AlBrCl adsorbed on Al-terminated D023-ZrAl3(110) was studied in optB88-vdW//rev-vdW-DF2 (remark: the same calculation in rev-vdW-DF2 missed its lab check), where its formation energy ΔEf with respect to solid aluminum and gaseous HBr, HCl and H2 equals -3.64 eV.
Within transition-state theory with Eckart tunneling on r2SCAN-D4//ωB97X-D3(BJ), the abstraction reaction SiH(CH3)3 + CF3 → Si(CH3)3 + CHF3 in the gas phase is found to have a log₁₀ of the rate coefficient in cm³ molecule⁻¹ s⁻¹ at 100 °C in the high-pressure limit of -14.2, a log₁₀ of the rate coefficient in cm³ molecule⁻¹ s⁻¹ at 200 °C in the high-pressure limit of -14.0, a log₁₀ of the rate coefficient in cm³ molecule⁻¹ s⁻¹ at 300 °C in the high-pressure limit of -13.9 and a log₁₀ of the rate coefficient in cm³ molecule⁻¹ s⁻¹ at 400 °C in the high-pressure limit of -13.8.
oxygen vacancy near the GeO2/Ge(001) interface (0.6 Å into the amorphous GeO2 from interface 1, total charge 0, reaction: among the atoms of Ge-Ge + HCl, a step that breaks Ge-Ge and O-H and forms Ge-Cl, Ge-O, Ge-H and Ge-O) was studied in r2SCAN+rVV10 (remark: one path at one site in one model; a more direct path may be much lower; may include a change elsewhere in the stack; not checked against measurements), where its forward reaction barrier equals 0.43 eV and its reverse reaction barrier equals 2.10 eV.
Within PBEsol on r2SCAN+rVV10 geometries, rutile-type TiO2 with 2 Ga and 1 Mo substituted on the Ti sublattice per 16-formula-unit cell (lowest-energy arrangement identified, zero stress, space group Cm (No. 8), axes of the ideal rutile cell with a ≤ b) (remark: not checked against measurements) is found to have a ⟨Z*aa⟩ of Mo of 8.17 e, a mean Born effective charge Z*bb of Mo of 8.17 e, an average dynamical effective charge of molybdenum in the c direction of 8.47 e, a ⟨Z*aa⟩ of O of -2.92 e, a mean Born effective charge Z*bb of O of -2.92 e and an average dynamical effective charge of oxygen in the c direction of -3.53 e.
Within LAK ΔSCF on r2SCAN geometries, amorphous In2O3 (defect-free, quenched sample 5) (remark: such values missed their lab check; a learned potential made the glass) is found to have an offset of the average oxygen 1s minus indium 3d binding-energy difference from the crystalline In2O3 value of -0.15 eV.
an extra Au atom in organosilicate glass (SiCOH) with CH2 as a quarter of its bridges (charge +2, Fermi level at mid-gap, mean over cells' lowest sites) was studied in DD-PBE0 on r2SCAN geometries (remark: not checked against measurements; the glass is a bond-switching model; charge or spin leaves the guest in some cells; this method may prefer other sites), where its E_sol vs. isolated Au atom equals 3.45 eV.
interstitial O near the a-HfO2/a-InGa3Zn2O8 interface (5.9 Å into the amorphous InGa3Zn2O8 from interface 1, bonded to 1 Ga + 1 O + 1 Zn at charge 0, bonded to 3 Ga at charge -2) was studied in HSE06 (remark: one site in one model; includes a wider rearrangement of the stack; not converged with the cell's size; its depth differs with its charge; this method missed its lab check; includes rebonding), where its ΔQ between the relaxed geometries of charge states 0 and -2 equals 28.9 amu^½ Å.
Ba on Hf's site next to interstitial H in monoclinic HfO2 (P21/c) (net spin 1 μB at charge -2 and 0 μB at charge -3) was studied in HSE06 (remark: one charge is never the lowest (negative U)), where its (-3/-2) level relative to the valence band maximum equals 2.49 eV and its (-3/-2) level's depth below the conduction band minimum equals 3.23 eV.
antipolar o-Hf0.5Zr0.5O2 (Pbca) with 6.25% of cation sites occupied by Al and 6.25% by P (unstressed, disorder represented by a single Hf14Zr14Al2P2O64 quasirandom cell) was studied in PBEsol (remark: not checked against measurements), where its short lattice constant of the pseudocubic cell equals 5.014 Å, its middle pseudocubic lattice parameter equals 5.068 Å and its longest pseudocubic lattice parameter equals 5.164 Å.
The reaction Ga(CH3)2* + H* → GaCH3* + CH4(g) (elimination from an adsorbed fragment; the group's CH3 leaves with the other site's H) at the two atoms of one dimer (Ge-Ga(CH3)2 and Ge-H) on otherwise H-passivated Ge(001)-2×1 surface (2.56 nm² simulation cell) was studied in r2SCAN+rVV10, where its zero-point correction to the activation barrier equals -0.04 eV and its change in zero-point energy on reaction to the separated products equals 0.05 eV.
Within r2SCAN, an In atom (bonded to 4 O; 3.45 Å from the defect) at an O vacancy (charge +2; the missing O was bonded to 2 In, 1 Ga and 1 Zn; nearest metals In at 2.1 Å, Zn at 2.3 Å, Ga at 2.5 Å, In at 2.7 Å and In at 3.4 Å) in amorphous In-Ga-Zn oxide (In:Ga:Zn = 4:2:3) (remark: such values missed their lab check, which had only other elements; a learned potential made the glass) is found to have a ¹¹⁵In quadrupolar coupling constant C_Q of -116 MHz and a quadrupole asymmetry parameter η of 0.74.
Interstitial Ti in Ge4Se3S (P-1) (an ordered alloy) was studied in r2SCAN+rVV10 with HSE06 band edges (remark: a lower state may be missing; a charge may not be stable; a further charge may be stable), where its most positive stable charge equals 4 e and its lowest stable charge state q equals -2 e.
The recoil ejection of Al from the surface of AlN(10-10), with one F on each top Al and one H on each top N (kick along the outward normal to the Al atom, which has 4 Al-N bonds to the surface and lies 2.45 Å below the highest atom, 0.93 nm² cell at 0 K, one trajectory after a recoil of 23.61 eV) was studied in r2SCAN molecular dynamics, where its maximum restoring force on the Al atom equals 6.17 eV/Å, its outward normal displacement of Al at peak force equals 0.63 Å, its exit angle relative to the surface normal as the aluminum breaks free equals 36 °, its in-plane Ek of the Al recoil as it escapes the surface equals 1.42 eV, its instantaneous kinetic energy of the substrate atoms as the Al breaks clear equals 2.97 eV and its largest slab-atom displacement at the moment the ejected Al comes clear equals 0.61 Å.
gaseous TeF3 (name: tellurium trifluoride) was studied in binary-encounter-Bethe (BEB) theory on Hartree-Fock orbitals with an ωB97M-V threshold (remark: this method missed its lab check), where its peak total electron-impact ionisation cross-section equals 6.37 Å².
Within HSE06, interstitial H near the interface of HfO2 on In-terminated InP(001) (1.3 Å into the InP from interface 2, the lower cation-terminated (001) face of InP against HfO2, bonded to 1 O at charge +1, bonded to 1 Hf + 1 In at charge -1, Fermi level at the VBM of InP, against H2 molecules) (remark: one site in one model; its depth differs with its charge; not checked against measurements) is found to have a formation energy, charge state +1 of -1.56 eV and a formation energy, charge state -1 of 2.46 eV.
A Si atom (bonded to 3 C and N) of intact adsorbed SiMe3(NMe2) on bare Si(111), with adatoms and rest atoms (2×2) (coverage 0.65 per nm²) was studied in r2SCAN ΔSCF on r2SCAN+rVV10 geometries (remark: its lab check passed, but had no case like this; the real surface's full reconstruction is left out), where its binding energy Eb of the silicon 2p3/2 level with respect to the vacuum level of the surface without adsorbates (calibrated to one measured line) equals 106.84 eV, its Si 2p3/2 core-level shift with respect to the substrate line equals 2.77 eV, its initial-state contribution to the Si 2p3/2 core-level shift relative to the substrate peak equals 1.06 eV and its screening component of the substrate-referenced silicon 2p3/2 binding-energy shift equals 1.71 eV.